DFT results

Nb4Al (Fmmm), +1.5% uniaxial strain along [001], other dimensions held by LDA → electronic density of states near the Fermi level (within about 0.2 eV) 1.003 states/eV per atom